Computed values

With HSE06 on r2SCAN geometries, we obtain for a Ga atom (with a share of the trapped electrons; neighbours O at 1.84, 1.89 and 2.04 Å; H at 2.20 Å; nearest metal Ga at 2.39 Å; 1.92 Å from the defect) at an O vacancy holding one H (charge -1; as H on metal; the missing O was bonded to 3 Ga; nearest metals Ga at 1.9 Å, Ga at 2.0 Å, Ga at 2.5 Å, Ga at 2.9 Å and Zn at 3.0 Å) in amorphous Ga-Zn oxide (Ga:Zn = 5:1) (remark: such values missed their lab check; a learned potential made the glass; metals trap two of the electrons; includes a lasting rearrangement of the glass) a ⁷¹Ga NMR quadrupolar coupling parameter C_Q of 40.4 MHz and a quadrupole asymmetry parameter η of 0.63.
Calculations on a Ga atom (neighbours O at 1.82, 1.84 and 1.88 Å; H at 1.58 Å; nearest metal Zn at 2.90 Å; 1.58 Å from the defect) at an O vacancy with one H 4.1 Å away (charge -1; as H on metal; the missing O was bonded to 2 Ga and 1 Zn; the metals nearest to the vacant site are Zn at 1.3 Å, Ga at 1.4 Å, Ga at 2.5 Å, Ga at 3.3 Å and Ga at 3.7 Å) in Ga-Zn-O in the amorphous phase (Ga:Zn at. ratio 2:1) with HSE06 on r2SCAN geometries (remark: such values missed their lab check; a learned potential made the glass; metals trap two of the electrons; includes a lasting rearrangement of the glass) yield a ⁷¹Ga NMR quadrupolar coupling parameter C_Q of 10.8 MHz and a quadrupole asymmetry parameter η of 0.72.
Calculations on a Ga atom (bonded to 5 O at 1.82 to 2.25 Å) in In-Ga-O in the amorphous phase (In:Ga at. ratio 1:2) (quenched, defect-free, sample ID 8) with LAK on r2SCAN geometries (remark: such values missed their lab check; a learned potential made the glass) yield a ⁷¹Ga NMR quadrupolar coupling parameter C_Q of 23.1 MHz.
Calculations on a Ga atom (bonded to 4 O at 1.82 to 1.95 Å) in In-Ga-O in the amorphous phase (In:Ga at. ratio 1:5) (quenched, defect-free, sample ID 8) with LAK on r2SCAN geometries (remark: such values missed their lab check; a learned potential made the glass; the sign means little, as η is near 1) yield a ⁷¹Ga NMR quadrupolar coupling parameter C_Q of 22.8 MHz.